Calculated properties

| formula | symmetry | functional | polycrystalline shear modulus in the Voigt-Reuss-Hill approximation [GPa] | Young's modulus E in the Hill approximation [GPa] | Poisson's ratio (Voigt–Reuss–Hill average) | polycrystalline longitudinal sound velocity [km/s] | aggregate shear-wave velocity V_S [km/s] | Debye characteristic temperature from elastic data [K] |
|---|---|---|---|---|---|---|---|---|
| Fe3CoPd3 | #8 | PET-OMat-S (machine-learned potential) | 46.05 | 124.4 | 0.351 | 4.565 | 2.186 | 307.9 |